DFT results

Calculations on BHCl2 adsorbed on Mo(321) with r2SCAN+rVV10//rev-vdW-DF2 (remark: the same calculation in rev-vdW-DF2 missed its lab check on binding energies; some starts fell apart, so it may be short-lived) yield a ΔG_ads (harmonic approximation, 200 °C, 10 Pa) of -1.51 eV, a ΔG_ads (harmonic approximation, 300 °C, 10 Pa) of -1.24 eV and a ΔG_ads (harmonic approximation, 400 °C, 10 Pa) of -0.99 eV.
With optB88-vdW//rev-vdW-DF2, we obtain for Al(dmap)I2 adsorbed on Al/Ni-terminated NiAl(110) (dmap: 1-dimethylamino-2-propoxide) (remark: the same calculation in rev-vdW-DF2 missed its lab check on binding energies; a bond is so stretched that an adsorbate may be little more than its pieces; some starts fell apart, so it may be short-lived) a ΔG_ads (harmonic approximation, 200 °C, 10 Pa) of -0.28 eV, a ΔG_ads (harmonic approximation, 300 °C, 10 Pa) of 0.03 eV and a ΔG_ads (harmonic approximation, 400 °C, 10 Pa) of 0.32 eV.